Compound & Space group & Case & Theory & Remark & Result & measured \\
\hline
monoclinic Al$_6$P$_3$As$_2$Sb & C2, monoclinic & [010], [001] shear strain component = +1.2% & PBE & - & reciprocal of the direction-averaged inverse hole effective mass 0.282 m_0 & - \\
rhombohedral Au$_3$Ba$_2$Sb$_3$O$_8$ & R32, rhombohedral & - & MACE-MPA-0 (machine-learned potential) & - & ΔE$_f$ -1.1 eV/atom & - \\
orthorhombic AlB$_7$P$_8$ & Imm2, orthorhombic & P = 0.5 GPa & optB88-vdW & - & DOS near E$_F$ (about ±0.4 eV) 0.045 states/eV per atom & - \\
cubic perovskite BaRuO3 & Pm-3m & on the lattice of SrRuO3 & PBE & - & average nearest-neighbor distance 2.151 Å; ⟨d$_{NN}$⟩ (Ba site, 12-fold coordination) 2.809 Å & - \\
tetragonal Al$_2$CuIr & P4/mmm, tetragonal & - & PBE & - & crystal density 9.476 g/cm^3; average nearest-neighbor distance 2.596 Å; lattice parameter a 2.994 Å; lattice constant c 6.055 Å; ⟨d$_{NN}$⟩ (Ir site, 8-fold coordination) 2.615 Å & - \\
trigonal SnZrHfS$_6$ & P3m1, trigonal & - & r²SCAN+D3(BJ) & - & average electron effective mass 0.60 m_0 & - \\
rhombohedral Sn$_2$Cu$_3$Pd$_3$ & R$\bar{3}$m, rhombohedral & - & PET-OMat-S (machine-learned potential) & - & ΔE$_f$ -0.2 eV/atom & - \\
Ge2Sc2Te5 & P-3m1 & - & rev-vdW-DF2 & - & volume per atom 29 Å^3/atom & - \\
monoclinic AgLiNa$_6$S$_4$ & C2/m, monoclinic & +2% biaxial strain parallel to (010), zero out-of-plane strain & HSE06@PBE & - & theoretical smallest valence-to-conduction band gap at the same k-point 3.429 eV & - \\
ordered Sn$_{0.5}$Ge$_{0.5}$Se & - & isolated sheet, biaxially strained in plane by +1.2% & MACE-MPA-0 (machine-learned potential) & - & strain-induced change in total energy 2.157 meV per atom; average in-plane stress σ$_{2D}$ (+ tensile, − compressive) 0.617 N/m & - \\
trigonal SnHfSSe$_3$ & P3m1, trigonal & - & PBE+D3(BJ) & without LO-TO splitting & top zone-centre optical mode 320 cm⁻¹ & - \\
monoclinic SnCs$_4$TeS$_3$ & Cc, monoclinic & - & MACE-MPA-0 (machine-learned potential) & - & highest Gamma-point phonon wavenumber of the calculated cell 301.6 cm⁻¹; total energy with respect to the R3m-ordered phase -6.783 meV per atom & - \\
Zr2HfO6 & I4/mmm & at 1.5 GPa & PBEsol & - & volume per atom 11 Å^3/atom & - \\
orthorhombic MoCrN$_2$ & Pmm2, orthorhombic & - & SevenNet-0 (machine-learned potential) & - & volume per atom 9 Å^3/atom & - \\
hexagonal VMoS$_2$Se$_2$ & P$\bar{6}$m2, hexagonal & - & PBE+D3(BJ) & - & crystal density 5.613 g/cm^3; average nearest-neighbor distance 2.436 Å; lattice parameter a 3.207 Å; lattice constant c 12.26 Å; ⟨d$_{NN}$⟩ (Mo site, 6-fold coordination) 2.412 Å & - \\
monoclinic ordered Sb$_2$S$_{1.5}$Te$_{1.5}$ & C2/m, monoclinic & [001] axis strained uniaxially by +2.4% & PBE+D3(BJ) & - & lattice parameter a 19.92 Å; b 4.054 Å; lattice constant c 7.071 Å; crystal density 5.633 g/cm^3; average nearest-neighbor distance 2.780 Å; min. S–1NN distance 2.617 Å & - \\
orthorhombic CuCo$_2$Ru & Imm2, orthorhombic & - & PBEsol & - & volume per atom 11 Å^3/atom & - \\
trigonal Ge$_2$V$_2$Te$_5$ & P$\bar{3}$m1, trigonal & - & rVV10 & - & DOS near E$_F$ (about ±0.2 eV) 0.832 states/eV per atom; spin polarization ratio near the Fermi energy 94.90 %; largest on-site spin moment 2.030 μB & - \\
orthorhombic Zn$_3$SSe$_2$ & Cmc2$_1$, orthorhombic & - & HSE06@PBE & - & theoretical smallest valence-to-conduction band gap at the same k-point 2.662 eV & - \\
rhombohedral Al$_2$InBP$_4$ & R3m, rhombohedral & cell parameters taken from InAl$_2$BAs$_4$ & LDA & - & lowest q = 0 optical phonon frequency ν$_{opt}$ (minus sign if imaginary) 62.09 cm⁻¹ & - \\
Mo4GaSe8 & F-43m & - & PBEsol & - & largest on-site spin moment 0.138 μB & - \\
hexagonal ZnCaGeSb$_2$ & P$\bar{6}$m2, hexagonal & - & rev-vdW-DF2 & - & volume per atom 29 Å^3/atom & - \\
cubic Ga$_2$Fe$_6$Eu$_3$ & Im$\bar{3}$m, cubic & - & PBE+U & - & net magnetic moment μ 0.8 μB per atom & - \\
rhombohedral In$_2$AuPtGe$_2$ & R$\bar{3}$m, rhombohedral & - & SevenNet-l3i5 (machine-learned potential) & - & elastic constant C$_{44}$ 8.89 GPa & - \\
monoclinic MnHf$_2$Li$_2$F$_{14}$ & C2/m, monoclinic & - & r2SCAN & - & net magnetic moment μ 0.2 μB per atom & - \\
Zn2InScO5 & P63/mmc & on the lattice of Zn2InGaO5 & PBEsol & - & average nearest-neighbor distance 1.960 Å; ⟨d$_{NN}$⟩ (Sc site, 5-fold coordination) 1.979 Å & - \\
orthorhombic BiGaNi$_2$ & Pmc2$_1$, orthorhombic & [001] axis strained uniaxially by +1.2% & PET-MAD-S 1.6 (machine-learned potential) & - & volume per atom 16 Å^3/atom & - \\
Pb2SnHfO6 & R3m & - & SevenNet-l3i5 (machine-learned potential) & - & lowest q = 0 optical phonon frequency ν$_{opt}$ (minus sign if imaginary) -89.81 cm⁻¹ & - \\
InGa3P4 & R3m & - & PBEsol & - & reciprocal of the direction-averaged inverse hole effective mass 0.223 m_0 & - \\
19H-SiC & - & +2.25% biaxial strain parallel to (11$\bar{2}$0), zero out-of-plane strain & r2SCAN & - & average electron effective mass 0.41 m_0 & unstrained SiC (alpha, wurtzite, P63mc): electron mass 0.6 m_e (300 K) \\
SnS & - & isolated sheet, biaxially strained in plane by +0.75% & PBEsol & doubtful & average electron effective mass 0.16 m_0 & - \\
Hf2SnC MAX phase & P63/mmc & - & PBEsol & - & DOS near E$_F$ (about ±0.2 eV) 0.375 states/eV per atom & - \\